Calculated properties

[RPBE on rescaled r2SCAN geometries] tetragonal niobium monoarsenide in I41md, #109, free-standing 0.68 nm thick (112) film, 6 atomic planes, asymmetric terminations, Nb-terminated upper surface with an ordered array of 3.2 N adatoms per nm², 300 K, current parallel to [11-1] (remark: not checked against measurements; functionals differ widely on its moments; for the clean film: very sensitive to the Fermi level): ratio to the clean film's ballistic conductance (along the same crystal direction) = 1.93
[PBEsol] hexagonal cobalt metal in P63/mmc, #194, free-standing 1.19 nm thick (0001) film, 6-atomic-layer slab, ordered F adsorption on the top side at a coverage of 9.6 × 10¹⁴ atoms/cm², conduction along [1-100] at 300 K (remark: not checked against measurements; for the clean film: a lower magnetic state may have been missed): ratio to the clean film's ballistic conductance (along the same crystal direction) = 0.869